| compound | symmetry | system | theory | remark | result |
|---|---|---|---|---|---|
| ScAl | Pm-3m, #221 | vacancy-mediated Ni diffusion, Al-site species + V_Al pair, chemical-potential range cut off by elemental precipitation or spontaneous vacancies, stability against other compounds not imposed | RPBE on r2SCAN geometries | the same calculation in r2SCAN missed its lab check; the whole cell distorts, so it may depend on the cell's size; diffusion in real samples may be far faster | activation energy of diffusion with equilibrium vacancies, Sc-rich 2.33 eV; activation energy of diffusion with equilibrium vacancies, Al-rich 3.20 eV |
| RhAl | Pm-3m | Cr migration by the vacancy mechanism, on Al's site, paired with a vacancy of Al, rich limits set by the pure elements or spontaneous vacancies, ignoring other compounds | PBEsol on r2SCAN geometries | the same calculation in r2SCAN missed its lab check; diffusion in real samples may be far faster | activation energy of diffusion with equilibrium vacancies, Rh-rich 3.08 eV; activation energy of diffusion with equilibrium vacancies, Al-rich 5.02 eV |
| TiAl3 | I4/mmm, #139 | vacancy-mediated Ir diffusion, from Ir_Al plus V_Al, ground-state pair has Ir moved to the Ti sublattice, rich-limit chemical potentials from the elements or vanishing vacancy formation energy, competing compounds neglected | optB86b-vdW on r2SCAN geometries | the same calculation in r2SCAN missed its lab check; diffusion in real samples may be far faster | activation energy of diffusion with equilibrium vacancies, Ti-rich 2.83 eV; activation energy of diffusion with equilibrium vacancies, Al-rich 3.37 eV |
| RuTi | Pm-3m, #221 | vacancy-mediated Hf diffusion, Ti-site species + V_Ti pair, chemical-potential range cut off by elemental precipitation or spontaneous vacancies, stability against other compounds not imposed | RPBE on r2SCAN geometries | the same calculation in r2SCAN missed its lab check; diffusion in real samples may be far faster | activation energy of diffusion with equilibrium vacancies, Ru-rich 4.38 eV; activation energy of diffusion with equilibrium vacancies, Ti-rich 5.86 eV |
| NiAl | Pm-3m, #221 | vacancy-mediated Cd diffusion, Al-site species + V_Al pair, chemical-potential range cut off by elemental precipitation or spontaneous vacancies, stability against other compounds not imposed | RPBE on r2SCAN geometries | the same calculation in r2SCAN missed its lab check; an upper bound; diffusion in real samples may be far faster | activation energy of diffusion with equilibrium vacancies, Ni-rich 2.43 eV; activation energy of diffusion with equilibrium vacancies, Al-rich 3.47 eV |
| NiSi2 | Fm-3m, #225 | vacancy-mediated Na diffusion, Si-site species + V_Si pair, chemical-potential range cut off by elemental precipitation or spontaneous vacancies, stability against other compounds not imposed | r2SCAN meta-GGA | this method missed its lab check; diffusion in real samples may be far faster | activation energy of diffusion with equilibrium vacancies, Ni-rich 1.42 eV; activation energy of diffusion with equilibrium vacancies, Si-rich 1.59 eV |
| TiSi | Pnma, #62 | vacancy-mediated Y diffusion, replacing titanium, paired with a titanium vacancy, axes b < c < a, rich limits from the pure elements or spontaneous vacancy formation, competing compounds not considered | RPBE on r2SCAN geometries | the same calculation in r2SCAN missed its lab check; diffusion in real samples may be far faster | activation energy of diffusion with equilibrium vacancies, Ti-rich 6.12 eV; activation energy of diffusion with equilibrium vacancies, Si-rich 4.64 eV |
| W2C | P-31m, #162 | vacancy-mediated Li diffusion, W-site species + V_W pair, chemical-potential range cut off by elemental precipitation or spontaneous vacancies, stability against other compounds not imposed | r2SCAN meta-GGA | this method missed its lab check; diffusion in real samples may be far faster | activation energy of diffusion with equilibrium vacancies, W-rich 4.44 eV; activation energy of diffusion with equilibrium vacancies, C-rich 4.40 eV |
| NbAl3 | I4/mmm | Na migration by the vacancy mechanism, on Al's site, paired with a vacancy of Al, rich limits set by the pure elements or spontaneous vacancies, ignoring other compounds | optB86b-vdW on r2SCAN geometries | the same calculation in r2SCAN missed its lab check; an upper bound; diffusion in real samples may be far faster | activation energy of diffusion with equilibrium vacancies, Nb-rich 2.88 eV; activation energy of diffusion with equilibrium vacancies, Al-rich 3.44 eV |
| Ta2C | P-3m1 | Re migration by the vacancy mechanism, on Ta's site, paired with a vacancy of Ta, rich limits set by the pure elements or spontaneous vacancies, ignoring other compounds | optB86b-vdW on r2SCAN geometries | the same calculation in r2SCAN missed its lab check; a structure wasn't relaxed in its final electronic state; diffusion in real samples may be far faster | activation energy of diffusion with equilibrium vacancies, Ta-rich 9.08 eV; activation energy of diffusion with equilibrium vacancies, C-rich 8.08 eV |
| MoN | Pnma, #62 | vacancy-mediated Y diffusion, replacing molybdenum, paired with a molybdenum vacancy, axes b < c < a, rich limits from the pure elements or spontaneous vacancy formation, competing compounds not considered | optB86b-vdW on r2SCAN geometries | the same calculation in r2SCAN missed its lab check; the perfect host can distort, which makes this less sure; a structure wasn't relaxed in its final electronic state; diffusion in real samples may be far faster | activation energy of diffusion with equilibrium vacancies, Mo-rich 3.72 eV; activation energy of diffusion with equilibrium vacancies, N-rich 2.65 eV |
| Ru2Al3 | I4/mmm | Bi migration by the vacancy mechanism, on Al's site, paired with a vacancy of Al, rich limits set by the pure elements or spontaneous vacancies, ignoring other compounds | r2SCAN meta-GGA | this method missed its lab check; an upper bound; diffusion in real samples may be far faster | activation energy of diffusion with equilibrium vacancies, Ru-rich 3.06 eV; activation energy of diffusion with equilibrium vacancies, Al-rich 4.33 eV |
| ZrSi2 | Cmcm, #63 | vacancy-mediated Rh diffusion, substitutional on the Si site, bound to V_Si, lattice parameters c < a < b, chemical-potential bounds set by elemental phases or spontaneous vacancies, no competing compounds | r2SCAN meta-GGA | this method missed its lab check; diffusion in real samples may be far faster | activation energy of diffusion with equilibrium vacancies, Zr-rich 1.74 eV; activation energy of diffusion with equilibrium vacancies, Si-rich 2.54 eV |
| HfC | Fm-3m, #225 | vacancy-mediated Ge diffusion, C-site species + V_C pair, chemical-potential range cut off by elemental precipitation or spontaneous vacancies, stability against other compounds not imposed | r2SCAN meta-GGA | this method missed its lab check; diffusion in real samples may be far faster | activation energy of diffusion with equilibrium vacancies, Hf-rich 3.47 eV; activation energy of diffusion with equilibrium vacancies, C-rich 4.91 eV |
| Mo2C | Pbcn, #60 | vacancy-mediated Y diffusion, Mo-site substitution plus Mo vacancy, a < c < b cell convention, element-rich limits at the elemental phases or spontaneous vacancy onset, ignoring other compounds | optB86b-vdW on r2SCAN geometries | the same calculation in r2SCAN missed its lab check; diffusion in real samples may be far faster | activation energy of diffusion with equilibrium vacancies, Mo-rich 5.14 eV; activation energy of diffusion with equilibrium vacancies, C-rich 4.86 eV |
| Ta2N | P-31m, #162 | vacancy-mediated Fe diffusion, Ta-site species + V_Ta pair, chemical-potential range cut off by elemental precipitation or spontaneous vacancies, stability against other compounds not imposed | r2SCAN meta-GGA | this method missed its lab check; diffusion in real samples may be far faster | activation energy of diffusion with equilibrium vacancies, Ta-rich 5.52 eV; activation energy of diffusion with equilibrium vacancies, N-rich 3.97 eV |